DFT results

- rhombohedral Sb: AM05 density of states within about 0.4 eV of the Fermi level 0.175 states/eV per atom
- MoN (P3m1, trigonal), Br atom occupying a N lattice site, substituted fraction x = 1/18: GGA-PBEsol density of states within about 0.4 eV of the Fermi level 0.558 states/eV per atom
- MgCuP (P6₃/mmc, hexagonal), Ga atom occupying a Mg lattice site, 25% Ga doping: WC+SOC density of states within about 0.4 eV of the Fermi level 0.195 states/eV per atom
- Y₄GaAsS₂ (P2/m, monoclinic), neutral Ga-on-S antisite (site 1 of 2), 32-atom supercell: mTASK density of states within about 0.4 eV of the Fermi level 0.303 states/eV per atom
- Li₂CaGe (Fm-3m, cubic): GGA-PBEsol density of states within about 0.4 eV of the Fermi level 0.119 states/eV per atom
- In₉Ga₂Sn (Pmmm, orthorhombic), neutral Ga vacancy, 24-atom supercell: HSE density of states within about 0.4 eV of the Fermi level 0.405 states/eV per atom
- Y₂Ir₅P₂ (P4/mmm, tetragonal), neutral P self-interstitial, 36-atom supercell: LDA density of states within about 0.4 eV of the Fermi level 0.304 states/eV per atom
- β-MoGe2 (I4/mmm), Nb substituting for Mo, 1 in 9: r2SCAN+rVV10 density of states within about 0.4 eV of the Fermi level 0.249 states/eV per atom
- Y₂RhGa₆ (P-3, trigonal), neutral N interstitial defect, 27-atom supercell: HSEsol density of states within about 0.4 eV of the Fermi level 0.336 states/eV per atom
- ZrAg₃S₄ (P-43m, cubic): rSCAN density of states within about 0.4 eV of the Fermi level 0.703 states/eV per atom
- Fe₂Pd₈Al (C2/m, monoclinic): HSE density of states within about 0.4 eV of the Fermi level 0.358 states/eV per atom, spin polarisation near the Fermi level -38.08 %, largest spin moment on one atom 3.715 μB
- CaRh₆Ge₃Sb (P-6m2, hexagonal), Si atom occupying a Ge lattice site, substituted fraction x = 1/9: r2SCAN+rVV10+SOC density of states within about 0.4 eV of the Fermi level 0.376 states/eV per atom
- Ta2W4Mo (Cm): r2SCAN+SOC density of states within about 0.4 eV of the Fermi level 0.409 states/eV per atom
- Ba₂Pt₃PdGe₄ (P-4m2, tetragonal): r²SCAN density of states within about 0.4 eV of the Fermi level 0.512 states/eV per atom
- Mn₁₀FeCoNi₈ (I4/m, tetragonal): r²SCAN density of states within about 0.4 eV of the Fermi level 0.345 states/eV per atom, spin polarisation near the Fermi level 28.51 %, largest spin moment on one atom 3.783 μB, energy of mixing from Mn5FeNi4 and Mn5CoNi4 in the P4/m structure 5.911 meV/atom
- SrMg₄AgZn₂ (R-3m, rhombohedral), Cd atom occupying an Ag lattice site, 25% Cd doping: rVV10 density of states within about 0.4 eV of the Fermi level 0.434 states/eV per atom